Calculated properties

formula  case  functional  remark  (0/-1) defect level above the top of the valence band [eV]  (0/-1) defect level below the bottom of the conduction band [eV]
α-Al2O3  O vacancy next to N incorporated on the O sublattice, net magnetization 1 μB (q = 0), 0 μB (q = -1)  r²SCAN  this method missed its lab check  3.93  3.22